DFT results

Q: What does PET-OMAD-S (machine-learned potential) give for CaGa2Se2Te2 in Cccm (remark: without LO-TO splitting)?
A: The highest-frequency Γ mode without LO–TO splitting is 257 cm-1.

Q: What does DFT-PBEsol give for Y3Ru2In in P4/mmm (remark: without LO-TO splitting)?
A: The highest-frequency Γ mode without LO–TO splitting is 218 cm-1.

Q: What does PET-OMat-S (machine-learned potential) give for Hf8NiCo3 in P4/mmm (remark: without LO-TO splitting)?
A: The highest-frequency Γ mode without LO–TO splitting is 162 cm-1.

Task: estimate the DFT-PBEsol result for FeRh2In in P4/mmm (remark: without LO-TO splitting).
Answer: highest-frequency Γ mode without LO–TO splitting 226 cm-1

Q: What does rVV10 give for NbCr4Al3 in P4/mmm (remark: without LO-TO splitting)?
A: The highest-frequency Γ mode without LO–TO splitting is 326 cm-1.

Task: estimate the PET-MAD-S 1.6+D3(BJ) (machine-learned potential) result for Ga2TeS in R3m (remark: without LO-TO splitting).
Answer: highest-frequency Γ mode without LO–TO splitting 312 cm-1

Task: estimate the SevenNet-l3i5 (machine-learned potential) result for InGaAl2Sb4 in R3m (remark: without LO-TO splitting).
Answer: highest-frequency Γ mode without LO–TO splitting 268 cm-1

Q: What does PET-OMat-S (machine-learned potential) give for PtFe2CoNi in P4mm (remark: without LO-TO splitting)?
A: The highest-frequency Γ mode without LO–TO splitting is 264 cm-1.

Task: estimate the DFT-PBEsol result for WMn4Al in F-43m (remark: without LO-TO splitting).
Answer: highest-frequency Γ mode without LO–TO splitting 405 cm-1

Task: estimate the DFT-PBEsol result for VCoSi in R-3m (remark: without LO-TO splitting).
Answer: highest-frequency Γ mode without LO–TO splitting 379 cm-1

Q: What does PET-OMat-S (machine-learned potential) give for Sr3In2SnGe in Imm2 (remark: without LO-TO splitting)?
A: The highest-frequency Γ mode without LO–TO splitting is 184 cm-1.

Q: What does PET-OMat-S (machine-learned potential) give for YRh2B2C in I4/mmm (at 20 GPa) (remark: without LO-TO splitting)?
A: The highest-frequency Γ mode without LO–TO splitting is 1389 cm-1.